Computed values

gas-phase dissociation Ti(OMe) → Ti + OCH3 by PBE0-D3(BJ)//ωB97X-D3(BJ) (remark: not checked against measurements; a ground state's spin is unsure) => bond dissociation energy D_0 4.12 eV
Cl at the coincidence interface of Mo(110) with Ti(0001), one solute atom per 1.05 nm², matched at 15:14 surface cells, rotated by 0.4°, Ti strained by 1.4% and -0.6% by r2SCAN (remark: not checked against measurements; an idealized interface, with no sites tried inside the Ti; the partner has distorted; a lower, rearranged form isn't counted) => E_seg at the most favorable segregation site, relative to a substitutional site in bulk Mo (negative if bound) -1.96 eV
the gas-phase reaction GaMe2Cl + HF → GaMe2F + HCl by transition-state theory on ωB97M(2)//PBE0-D3(BJ) (remark: not checked against measurements; the saddle lies below the separated products; the reactants first form a complex; the barrier from the reactants' complex may be much higher) => log10 of the pseudo-first-order rate constant in s⁻¹ at 100 Pa of co-reactant and 200 °C 2.9, log10 of the pseudo-first-order rate constant in s⁻¹ at 100 Pa of co-reactant and 300 °C 2.9, log10 of the pseudo-first-order rate constant in s⁻¹ at 100 Pa of co-reactant and 400 °C 2.9
parallel WS2 bilayer whose stacking order changes from AbA BcB to AbA CaC as one layer slides over the other, at -4% biaxial strain, sites lettered from the bottom, anions in capitals by LDA (remark: not checked against measurements) => shear domain wall energy (Frenkel-Kontorova model) 1.174 eV/nm, E_DW (tensile wall, FK model) 1.845 eV/nm, tensile DW width (FK model) 7.36 nm
monoclinic ZrO2, Rh_Zr defect, net spin 1 μB at charge -4 and 0 μB at charge -5, in a metastable form at charge -4 by DD-r²SCAN (remark: one charge is never the lowest (negative U); it has rearranged away from the named sites; a lower electronic state was found; one vibration describes it poorly; such values missed their lab check) => Huang–Rhys factor S for relaxation in charge state -4 from the geometry of charge state -5 57, ħΩ (charge -4, -4/-5 configuration coordinate) 15 meV, Huang–Rhys factor S for relaxation in charge state -5 from the geometry of charge state -4 81, ħΩ (charge -5, -4/-5 configuration coordinate) 20 meV
one Ru adatom on Ru(0001) with substitutional Ag at x = 0.25 in the first atomic layer by PBEsol (remark: the added element's arrangement is assumed) => nearest-neighbor Ru distance at the saddle point of the minimum-barrier hop 2.17 Å, adatom height at the transition state of the easiest hop, relative to the clean surface's outermost atom 1.57 Å, Bader charge at the saddle point of the lowest-barrier hop 0.03 e, magnitude of the adatom's Hirshfeld spin moment at the transition state of the lowest-barrier hop 0.74 μ_B
bare Ru(0001) versus β-Si3N4(0001) with 6.0 OH and 6.0 NH per nm², initial uptake of tricarbonyl(trimethylenemethane)ruthenium after the inhibitor acetic acid (100 Pa; a layer with a one-molecule gap in each cell wherever it stays), precursor at 10 Pa by transition-state theory on r²SCAN+rVV10 (no better than guessing on published processes) (remark: this method missed its lab check on sticking probabilities; first steps on ideal surfaces, not a film's selectivity; the slab has a lower form; this approach missed its lab check on selectivity; uptake on Ru(0001) is rough; uptake on hydroxylated Si3N4 may be too low) => log₁₀ of the uptake-rate ratio of Ru(0001) to hydroxylated Si3N4 at 150 °C -8.2, log₁₀ of the uptake-rate ratio of Ru(0001) to hydroxylated Si3N4 at 250 °C -5.8
amorphous InGaZnO4 (cooled at 270 K/ps), O atom (bonded to 1 In, 1 Ga and 1 Zn; 4.00 Å from the defect) at an O vacancy (charge +2; the missing O was bonded to 1 In and 2 Zn; nearest metals Zn at 1.9 Å, Zn at 2.3 Å, In at 2.4 Å, Zn at 3.3 Å and In at 3.3 Å) by LAK on r²SCAN geometries (remark: such values missed their lab check; a learned potential made the glass) => ¹⁷O quadrupole coupling C_Q (eQV_zz/h) 5.95 MHz
an adlayer of atomic Br on Si-terminated C49-TiSi2(021) (axes a < c < b), 1.36 nm² cell by RPBE//rev-vdW-DF2 (remark: not checked against measurements; at best metastable in rev-vdW-DF2; may be far too high, as forms that rebuild the surface were set aside) => E_form per adsorbate (mean, 11.1 nm⁻², Br2(g) reference) -0.76 eV
cubic diamond (C), nearest-neighbor Vac_C–Vac_C pair, charge +1, spin 1/2, about Cs symmetry, nucleus: C with 4 C at 1.54 to 1.56 Å, 4.4 Å from the atom with the most spin by PBEsol on HSE06 geometries (remark: may be spin-contaminated) => isotropic ¹³C hyperfine coupling constant -4.31 MHz, dipolar ¹³C hyperfine coupling constant T (A∥ = a_iso + 2T) -0.83 MHz, spin density integrated over the atom's Voronoi cell -0.007 electrons
an O vacancy with added N near the interface of amorphous SiO2 on amorphous InGaZnO4, 0.7 Å into the amorphous InGaZnO4 from interface 2 by HSE06 (remark: one site in one model; its depth differs with its charge) => total spin magnetisation in charge state +3 0.00 μ_B, N–O bond length, the shortest bond of the N atom, in charge state +3 1.203 Å, IAO charge of the N atom, charge state +3 -0.08 e
adsorbed SiClCH3 on the Si-terminated (011) facet of IrSi (axes chosen so that b < a < c) by optB88-vdW//rev-vdW-DF2 (remark: the same calculation in rev-vdW-DF2 missed its lab check; some starts fell apart, so it may be short-lived) => ΔE_f [CH4(g)/SiH4(g)/HCl(g)/H2(g) reference] -2.21 eV
AlAs, Na_Al defect by HSE06 => transition level ε(0/+1) measured from the VBM 0.36 eV, transition level ε(0/+1) measured down from the CBM 1.73 eV, transition level ε(-1/0) measured from the VBM 0.65 eV, transition level ε(-1/0) measured down from the CBM 1.44 eV, transition level ε(-2/-1) measured from the VBM 0.98 eV, transition level ε(-2/-1) measured down from the CBM 1.11 eV
4H-SiC, nearest-neighbor O_i–N_C pair, 4H polytype, charge 0, spin 1/2, on the quasi-cubic site of C, about Cs symmetry, nucleus: C with 4 Si at 1.88 to 1.91 Å, 3.51 Å from the atom with the most spin, mean of 2 alike by DD-PBE0 on HSE06 geometries (remark: this charge is never the stable one) => isotropic ¹³C hyperfine coupling constant 19.2 MHz, dipolar ¹³C hyperfine coupling constant T (A∥ = a_iso + 2T) 0.25 MHz, spin density integrated over the atom's Voronoi cell 0.004 electrons
gas-phase reaction MoOCl4 + Si(CH3)(OSiH3)3 → MoO(CH3)Cl3 + SiCl(OSiH3)3, second reactant: a molecular model of a methyl; surface modeled: a low-k organosilicate by ωB97M-V//ωB97X-D3(BJ) (remark: not checked against measurements) => 298 K activation enthalpy for the singlet channel measured from the separated-reactant asymptote 155.9 kJ mol⁻¹
amorphous Al2O3 with 7.2 OH per nm², MoO2Cl2 adsorbed on a full inhibitor layer of phenol (bound by phenol + OH* → C6H5O* + H2O; 3.6 per nm²), 1.11 nm² cell by rev-vdW-DF2//r²SCAN+rVV10 (remark: not checked against measurements; one patch of a glass that a learned potential made; the slab has a lower form) => E_ads of the molecule (negative = bound) -0.44 eV
Pt adatom on free-standing single-layer 1H-MoS2 under 6% biaxial tensile strain, with one S vacancy in the top face and one in the bottom face as close as possible by RPBE on r²SCAN+rVV10 geometries (remark: the same calculation in r2SCAN+rVV10 missed its lab check) => E_ads at the most favorable site, referenced to the isolated atom, positive for binding 5.29 eV, energy at the top of the pass-through barrier, relative to the atom far from the sheet -5.35 eV
B substituting for Si at the coincidence interface of tetragonal MoSi2(110) with Ti-terminated TiN(111), one solute atom per 0.71 nm², matched at 4:9 surface cells, rotated by 0.1°, TiN strained by 0.9% and 0.6% by r2SCAN (remark: this method missed its lab check; an idealized interface, with no sites tried inside the TiN; the conductor would break within itself first) => change in ideal work of separation per segregant atom, Rice-Wang thermodynamic model, segregant on the TiN fracture surface (negative if embrittling) 1.15 eV, areal change in work of separation caused by the solute (negative if embrittling), solute on the TiN fracture surface 0.26 J/m^2
MnP-type WP, r2SCAN structure, axes b < a < c by HSE06 => (ρ₀λ)_a, constant mean free path 14.2 ×10⁻¹⁶ Ω m², ρ₀λ product along b (constant mean free path approximation) 17.2 ×10⁻¹⁶ Ω m², ρλ along the c axis at constant λ 29.8 ×10⁻¹⁶ Ω m², ρλ product (constant mean free path, from the direction-averaged conductivity) 18.5 ×10⁻¹⁶ Ω m²
bare Mo(110), C atom (bonded to H, 2 C and Co; one of 5 alike) of intact adsorbed CoCp2, coverage 0.89 per nm² by RPBE ΔSCF on r²SCAN+rVV10 geometries (remark: not checked against measurements; partly dissociated, with a bond stretched by over 18%) => C 1s binding energy shift relative to C bonded to 4 H in gas-phase CH4, with the work function of the adsorbate-free surface added -2.05 eV
Te-substituted InP (F-43m, 1.56% Te occupancy on the P site, 3.1×10²⁰ cm⁻³), periodic array of neutral dopants, at the undoped r2SCAN+rVV10 lattice, no spin-orbit coupling by r2SCAN (remark: the same calculation in HSE06 missed its lab check) => Burstein–Moss shift ΔE_BM (undoped host, rigid bands, same electron concentration) 0.893 eV, rigid-band electron optical effective mass of the undoped host at equal carrier density 0.258 mₑ, unscreened Drude plasma frequency of the pure host with equivalent rigid-band electron doping 1.28 eV
1T-PtS2 monolayer, free-standing, with one top-side S point vacancy and one Cr atom by rev-vdW-DF2 on r²SCAN+rVV10 geometries (remark: the same calculation in r2SCAN+rVV10 missed its lab check; a lower state that displaces an atom of the sheet isn't counted) => E_ads at the most favorable site, referenced to the isolated atom, positive for binding 3.21 eV, relative energy of the deepest site (zero: adatom on pristine sheet) -1.33 eV
one added water molecule (whole or as two hydroxyls) in amorphous In-Ga-Zn oxide (In:Ga:Zn = 5:1:3), at a site beside a void where it rests at charge 0 as two hydroxyls, with O bonded to In at 2.11 Å, Zn at 2.12 Å, In at 2.28 Å, and O bonded to Zn at 2.13 Å, In at 2.28 Å, Zn at 2.37 Å, Zn at 2.50 Å, Fermi level at the conduction band minimum, against water vapour by DD-PBE0 (remark: a learned potential made the glass; not checked against measurements, and a related check on crystals missed; without dispersion; one site in one model) => formation energy at charge 0 -1.42 eV
monoclinic HfO2 (space group P2_1/c), As_O defect, on the O site with 3 Hf neighbours at a mean 2.08 Å, net spin 0 μB at charge +5 and 1 μB at charge +4, in a metastable form at charge +4 by r2SCAN (remark: it has rearranged away from the named sites; one charge is never the lowest (negative U); the host also self-traps holes; such energies were too low in their lab check) => E_opt (vertical), hole photoionization to the valence band from charge +5 2.98 eV
rs-AlN with 16.7 cation% Gd, stress-free, one quasi-random Al40Gd8N48 cell by r²SCAN+rVV10 (remark: not checked against measurements) => a-axis length 4.267 Å
otherwise hydrogen-covered silicon (001)-(2×1) surface with SB steps in the rebonded configuration, reaction SiH3Cl(g) → SiH2Cl* + H* (dissociative adsorption) at two neighbouring rebonded atoms at a step's foot (bare Si and bare Si), 4.73 nm² cell by transition-state theory on r²SCAN+rVV10 (remark: this method missed its lab check on barriers; a barrierless path may exist) => log10(rate/s⁻¹) per free site from the gas at 1 Torr, 400 °C 4.1, log10(rate/s⁻¹) per free site from the gas at 1 Torr, 600 °C 3.9, log10(rate/s⁻¹) per free site from the gas at 1 Torr, 800 °C 3.7, log10(rate/s⁻¹) per free site from the gas at 1 Torr, 1000 °C 3.7
alpha-GeTe (space group R3m, no. 160), Gd substitutional on Ge by HSE06 (remark: this method missed its lab check) => maximum stable charge state 1 e, lower end of the stable charge-state range 0.00 e
amorphous In-Ga-Zn oxide (In:Ga:Zn = 4:2:3), Zn atom (bonded to 4 O; 3.22 Å from the defect) at an O vacancy holding two H (charge 0; as two H on metals; the missing O was bonded to 2 In and 2 Ga; nearest metals Ga at 1.7 Å, Ga at 2.2 Å, In at 2.4 Å, In at 2.4 Å and Zn at 3.6 Å) by HSE06 on r²SCAN geometries (remark: such values missed their lab check; a learned potential made the glass) => QCC C_Q for Zn-67 24.0 MHz
He + Tl system (two neutral atoms in free space), lowest electronic state found by scalar-relativistic r²SCAN => ΔE from the lowest to the next-lowest electronic configuration found at R = 2.6 Å 0.47 eV, ΔE from the lowest to the next-lowest electronic configuration found at R = 2.8 Å 0.32 eV
cleavage of the Ga–P bond by HF in water for the Ga(OH)2(H2O)-PH2 cluster model of GaP, 2 further explicit waters, etchant at 1 mol/L, a path on which the metal first binds the new group by ωB97M-V/C-PCM//B3LYP-D4 (remark: this method missed its lab check; the metal has fewer neighbors than in many solids, so may react far more easily than its film; the metal may hold too few waters; ωB97M-V's barriers on metals are below measured ones) => Gibbs free energy of activation ΔG‡ at 25 °C for the greatest climb from the reactants or any previously reached minimum 67.9 kJ mol⁻¹, log10 of the Eyring rate constant per bond (s⁻¹) at 25 °C and 1 M etchant 0.9
Al vacancy on Al/Pt-terminated fluorite PtAl2(110), ideal cut by r2SCAN (remark: not checked against measurements; this ideal face wouldn't be stable in equilibrium) => harmonic TST attempt frequency for the [-110] hop 5.2 THz, size of the imaginary frequency along the reaction coordinate at the transition state, migration along [-110] 2.9 THz
amorphous Ga2O3 (a-Ga2O3), O atom (bonded to 3 Ga; 3.06 Å from the defect) at an O vacancy (charge 0; the missing O was bonded to 3 Ga; nearest metals Ga at 1.1 Å, Ga at 1.7 Å, Ga at 2.6 Å, Ga at 3.1 Å and Ga at 3.5 Å) by LAK on r²SCAN geometries (remark: such values missed their lab check; a learned potential made the glass) => ¹⁷O quadrupole coupling C_Q (eQV_zz/h) 5.39 MHz